Calculated properties

| compound | space group | system | theory | remark | result |
|---|---|---|---|---|---|
| P-doped Σ13 (31-40)[0001] symmetric tilt grain boundary in hcp Ru | - | Ru-site substitution, d = 0.9 Å from the GB plane, GB area per solute 0.83 nm² | r2SCAN | this method missed its lab check | segregation energy from substitutional solution in bulk ruthenium (negative when the solute is bound) -0.92 eV |
| clean Ge(001)-2×1 | - | reaction Ge2H6(g) → GeH3* + GeH3* (dissociative adsorption; the two halves go to facing atoms of two dimer rows) at whichever two nearby dimer atoms give the lowest path (bare Ge and bare Ge), 2.56 nm² cell | HSE06-D3(BJ)//r²SCAN+rVV10 | not checked against measurements | adsorption energy before reaction (negative if bound) -0.79 eV; energy change on going from the separated reactants to the product -1.68 eV; reaction energy at the most stable site found, from separated reactants to product -2.14 eV |
| TiSi2 | Fddd | N trapped at a vacancy of Ti, N next to 2 Si, including the vacancy's formation, N taken from NH3 with release of H2, removed Ti referred to the pure element | r2SCAN | not checked against measurements | dissolution energy neglecting zero-point vibrations 5.05 eV; E_sol (with ZPE) 4.62 eV |
| Cl2 adsorbed on silicon (100)-(2×1) terminated with one F per dimer atom | - | molecularly adsorbed at 0.85 per nm² | r²SCAN+rVV10 | not checked against measurements; at best metastable, as a reacted form is lower in r2SCAN+rVV10 | adsorption energy E_ads (negative = exothermic) -0.22 eV |